First-principles data

Crystal, Space group, System, Method, Remark, Result
MgAg2Zn, Fm-3m, "(110) surface, 11.3 Å film", PBEsol, -, γ_surf 1.02 J/m2
hexagonal Ag4YMg6, "P-6m2, hexagonal", "Ca substitutional on Mg (4-fold site), 1 out of 18", r²SCAN, -, energy of substitution 0.23 eV
tetragonal cerium fluorosulfide(100) surface, "P4/nmm, tetragonal", 13.6 Å slab, MS-PBEl, doubtful: it includes the strain energy of another functional's geometry, γ_surf 0.49 J/m2
trigonal V8Ta3Ti, "P3m1, trigonal", "neutral vacancy on the Ta sublattice (next to 4 Ta and 12 V), 36-site supercell", HSE06, -, average DOS within approximately ±0.4 eV of the Fermi level 0.829 states/eV per atom
Mn2Pd3, I4/mmm, "(101) surface, 9.0 Å film", TM, not the ground state, average DOS within approximately ±0.2 eV of the Fermi level 0.446 states/eV per atom; near-E_F spin polarization -23.68 %; largest atomic spin magnetic moment 4.217 Bohr magnetons
tetragonal AlZn4Cu4, "I4/mmm, tetragonal", "Hg substitutional on Zn, 1 out of 12", SevenNet-l3i5 (machine-learned potential), -, energy of substitution 0.88 eV
tetragonal Ni3PtFe4, "P4/mmm, tetragonal", "Mn substitutional on Ni (site 1 of 3), 1 out of 12", r²SCAN, -, average DOS within approximately ±0.4 eV of the Fermi level 0.642 states/eV per atom; near-E_F spin polarization -56.73 %; M_tot per cell 59.44 Bohr magnetons; largest atomic spin magnetic moment 3.607 Bohr magnetons
orthorhombic chrome carbide, "Cmcm, orthorhombic", "Sn substitutional on Cr (site 1 of 2), 1 out of 18", HSE06, -, energy of substitution 4.30 eV
hexagonal Co3Sc2Si(10-10) surface, "P63/mmc, hexagonal", 4.3 Å slab, HSE06, -, calculated electronic band gap 0.00 eV
rhombohedral ordered Cd0.5Hg0.5Se0.5Te0.5, "R3m, rhombohedral", -, mBEEF, -, calculated E_LUMO − E_HOMO 0.000 eV
L1₂-ordered AgPt3, -, "Pd substitutional on Pt, 1 out of 24", r²SCAN, -, lattice parameter along the a axis 3.967 Å; average distance from the dopant site to its 12 nearest neighbors 2.805 Å; ΔV_atom/V_atom -0.061 %
orthorhombic Fe2GeO5(001) surface, "Cmcm, orthorhombic", 9.4 Å slab, r²SCAN, -, γ_surf 1.16 J/m2